Simulation summary

Task: estimate the SG4 result for Zn4Cu4Rh4Zr3Hf (I222, No. 23) (remark: doubtful: it includes the strain energy of another functional's geometry).
Answer: mixing energy relative to HfRhCuZn and ZrRhCuZn in the I-4m2 structure 0.057 meV per atom